Task: estimate the r²SCAN+rVV10 result for an In atom (in ClHInO; bonded to O and Cl, and to 3 O of the surface) of the adsorbed product of the step O-InCl2* + H2O → O-InCl(OH)* + HCl (earlier: InCl3 monomer binds at O-H and loses Cl as HCl) on a-InGaZnO₄ with OH coverage of 6.9 nm⁻² (coverage 0.86 per nm²) (remark: one small patch, and a learned potential made the glass; the surface is metastable, as it has a lower form; the product may have lower forms).
Answer: bond length In-O 2.11 Å, bond length In-Cl 2.37 Å, shortest bond length In-O (to the surface) 2.14 Å, longest bond length In-O (to the surface) 2.28 Å and height above the adsorbate-free surface's top heavy atom -0.7 Å